{"formula": "Ni(CH2CHCH2)(CH2CHCH) adsorbed on Ni-terminated δ-Ni2Si(100) (axes b < a < c)", "xc": "rev-vdW-DF2", "smallest bond length between Ni of the adsorbate and Si of the surface [Å]": 2.27, "shortest adsorbate-surface Ni-Ni bond length [Å]": 2.50, "smallest bond length between C of the adsorbate and Ni of the surface [Å]": 1.99, "smallest bond length between C of the adsorbate and Si of the surface [Å]": 2.11, "longest Ni-C bond length in the adsorbate [Å]": 2.02, "r_max(C–C), adsorbate-internal bonds [Å]": 1.49}
{"formula": "Ni(CH2CHCH)Cp adsorbed on Ni/Si-terminated NiSi(111)", "xc": "rev-vdW-DF2", "smallest bond length between Ni of the adsorbate and Si of the surface [Å]": 2.28, "shortest adsorbate-surface Ni-Ni bond length [Å]": 2.48, "smallest bond length between C of the adsorbate and Ni of the surface [Å]": 2.21, "smallest bond length between C of the adsorbate and Si of the surface [Å]": 1.86, "longest Ni-C bond length in the adsorbate [Å]": 2.18, "r_max(C–C), adsorbate-internal bonds [Å]": 1.51}